Within one-shot HSE06 on r2SCAN+rVV10 orbitals and geometries, an M-phase (P21/c) HfO₂ (1̄11) film with 5 layers of metal ions and vacuum on both sides (double-sided HF adsorption, 1 per side per 44 Å² cell) (remark: this method missed its lab check; sensitive to the arrangement of H; the k-mesh can miss a band edge) is found to have an IE from the bulk valence band edge (higher-E_vac face) of 8.33 eV and an ionization energy (IE) from the bulk VBM to the lower of the two faces' vacuum levels of 7.61 eV.
Within one-shot HSE06 on r2SCAN+rVV10 orbitals and geometries, an M-phase (P21/c) Hf₀.₅Zr₀.₅O₂ (1̄11) film with 8 layers of metal ions and vacuum on both sides (interleaved Hf and Zr planes, top and bottom surfaces each with 4 H₂O adsorbed per 44 Å² cell) (remark: this method missed its lab check; some molecules are loosely bound and turn easily; sensitive to the arrangement of H; the k-mesh can miss a band edge) is found to have an IE from the bulk valence band edge (higher-E_vac face) of 6.30 eV and an ionization energy (IE) from the bulk VBM to the lower of the two faces' vacuum levels of 6.26 eV.
an M-phase (P21/c) ZrO₂ (1̄11) film with 3 layers of metal ions and vacuum on both sides (pristine surface) was studied in HSE06 on r2SCAN+rVV10 geometries (remark: this method missed its lab check; the k-mesh can miss a band edge), where its ionization energy from the bulk VBM averaged over both surfaces equals 7.84 eV.